bare SnO₂(110) in the rutile structure, ordered monolayer of the alcohol C10H5F17O (R-OH → RO* + H*, R = 1H,1H,2H,2H-perfluorodecyl, H* on a surface anion)
functional: optB88-vdW on rev-vdW-DF2 geometries
remark: not checked against measurements; sensitive to the slab's thickness; a small difference, which magnifies errors
differential reaction energy per molecule from 1.86 to 2.33 molecules/nm² (negative = favorable): -2.3 eV
differential reaction energy per molecule from 2.33 to 3.11 molecules/nm² (negative = favorable): -2.8 eV